Computed values

formula & symmetry & system & functional & remark & result \\
\hline
the gas-phase dissociation Zr(NH2)3⁻ → Zr(NH2)2 + NH2⁻ & - & - & ωB97M-V//ωB97X-D3(BJ) & not checked against measurements; a ground state's spin is unsure; spin-contaminated & reaction energy for dissociation at 0 K 3.90 eV \\
bare Mo(110) slab & - & reaction TiCl4 → TiCl2* + Cl* + Cl* (in which further bonds part too), supercell area of 1.12 nm² & r²SCAN+rVV10 & an unconfirmed saddle; the saddle may be that of another motion & Bader charge of the reacting Mo atom at the transition state 0.01 e; Bader charge of the reacting Ti atom at the transition state 1.43 e; Bader charge of the reacting Cl atom at the transition state -0.67 e \\
amorphous InGaZnO4 of low density (4.75 g/cm³) & - & Zn atom (bonded to 3 O; to 4 O without the defect; 3.85 Å from the defect) at an O vacancy (charge 0; the missing O was bonded to 1 In and 3 Zn; nearest metals Zn at 1.6 Å, In at 1.6 Å, Zn at 2.3 Å, Zn at 3.0 Å and Zn at 3.1 Å) & DFT-r2SCAN & such values missed their lab check; a learned potential made the glass; includes a lasting rearrangement of the glass & ⁶⁷Zn quadrupole coupling constant (C_Q) 61.5 MHz; electric-field-gradient (EFG) asymmetry η 0.15 \\
β-Si$_{3}$N$_{4}$(0001) surface terminated with 6.0 OH nm⁻² and 6.0 NH nm⁻² & - & reaction O-[C4H12NSi]* + Hf(NMe2)4 → O-Hf(NMe2)3* + [C4H12NSi]NMe2 (Hf(NMe2)4 = tetrakis(dimethylamido)hafnium) at a full inhibitor layer of bis(dimethylamino)dimethylsilane (bound by SiMe2(NMe2)2 + H* → SiC4H12N* + C2H7N; 2.0 per nm²), supercell area of 1.50 nm² & ωB97M-V//r²SCAN+rVV10 & not checked against measurements; from a constrained structure, not a true saddle; the slab has a lower form & energy of the transition state with respect to the separated reactants 2.46 eV; activation barrier relative to the adsorbed state 3.10 eV \\
alpha-quartz SiO2 & P3221 & interstitial B, charge +3, C2 symmetry, local vibrational mode: the 2nd highest of 4, in a phonon gap & PBEsol at r²SCAN's lattice & its lab check passed, but had no case like this & harm. freq. 945 1/cm \\
HNMe2 adsorbed on bare rutile TiO2(110) & - & molecular adsorption, coverage 0.87 nm⁻² & rev-vdW-DF2//r²SCAN+rVV10 & depends on the slab's thickness & adsorption energy E$_{ads}$ (negative = exothermic) -1.59 eV \\
[Ce(C$_{3}$H$_{3}$O$_{4}$)(H$_{2}$O)$_{7}$]2+ in water & - & capped square antiprismatic, doublet, ligand bound by 2 carboxyl O, protonated at carboxyl O; ligand, in any protonation state: malonate & B3LYP-D4/C-PCM with no outer waters & - & smallest bond length r(Ce–O) to a ligand carboxyl group 2.595 angstrom; longest Ce–O(carboxyl) bond length 2.614 angstrom; min. Ce–water bond length 2.579 angstrom; longest Ce–O(aqua) distance 2.609 angstrom \\
bare W(110) slab & - & bis(cyclopentadienyl)dimethylhafnium adsorbed on a full inhibitor layer of butanal (bound by butanal → C4H7O* + ½ H2; 4.0 per nm²), less one molecule per cell,, surface cell area 1.48 nm², p = 10 Pa & transition-state theory on optB88-vdW//r²SCAN+rVV10 & not checked against measurements; with estimated vibrations & log10 of the equilibrium fractional coverage of the molecular (non-dissociated) precursor state at 250 °C, ignoring its reactions -4.7 \\
the gas-phase reaction Te(OMe)2 → Te(OMe) + OMe & - & - & r²SCAN-D4//PBE0-D3(BJ) & not checked against measurements & bond dissociation enthalpy at 298 K 214.0 kJ mol⁻¹ \\
gaseous CH2FCH2 & - & name: 2-fluoroethyl radical & ωB97M-V without VV10//ωB97X-D3(BJ) & not checked against measurements & average static electronic dipole polarizability 4.29 Å³ \\
a bilayer of H-MoSTe (S-Mo-Te from the bottom) on WSe2 in AbA CbC stacking & - & sites lettered from the bottom, anions in capitals, strained to a common lattice & rev-vdW-DF2 & not checked against measurements & valence-band maximum (VBM) vs. vacuum above the slab -3.883 eV; conduction band edge E$_{c}$ relative to the vacuum level on the upper side -3.529 eV \\
antipolar Pbca ZrO$_{2}$ (100) slab in vacuum (5 cation layers) & - & 10.1 x 5.3 x 5.1 Å reference cell for hkl, uncovered surfaces & LDA on r²SCAN+rVV10 geometries & not checked against measurements & energy of the parent bulk crystal relative to the bulk monoclinic (P21/c) phase 26.4 meV per cation \\
isolated neutral Cr–Bi atom pair & - & lowest electronic state found, unrestricted calculation & scalar-relativistic MP2 & less sure, as one determinant describes the pair poorly; unlike r2SCAN's & net number of unpaired electrons at 1.2 Å 1 \\
vacancy-compensated Ba-doped HfO$_{2}$ in the antipolar Pbca structure, 3.12% Ba on cation sites, 1.56% V_O on O sites & - & in-plane lattice fixed to the polar phase's (111) plane at -3% biaxial strain, most stable orientation of this phase, one Hf$_{31}$BaO$_{63}$ special quasirandom structure & r²SCAN+rVV10 & not checked against measurements & shortest axis of the pseudocubic unit cell 4.948 angstrom; intermediate pseudocubic lattice constant 5.031 angstrom; largest of the three pseudocubic cell lengths 5.183 angstrom \\
Pb substituting for Cu at the Σ5 (310)[001] symmetric tilt grain boundary in fcc Cu & - & one Pb atom per 0.20 nm² of boundary, pulled along its normal at 0 K with the lateral lattice held, 40-site bicrystal 3.6 Å across at its narrowest with boundaries 12 Å apart & DFT-r2SCAN & not checked against measurements; usually a few % past an instability & maximum normal stress in a first-principles tensile test 11.0 GPa \\
silicon-I & - & C-vacancy complex, lowest-energy configuration for each charge state & DFT-HSE06 & - & min eig(P$_{ij}$), elastic dipole tensor, q = -1, E$_{F}$ − E$_{VBM}$ = 0 (positive for expansion) -36.2 eV; intermediate principal component of the defect elastic dipole in charge state -1, Fermi energy at the valence-band maximum, positive for a defect that expands the host -18.9 eV; largest principal value of the elastic dipole tensor in charge state -1 with the Fermi level at the VBM (positive for lattice expansion) -4.7 eV \\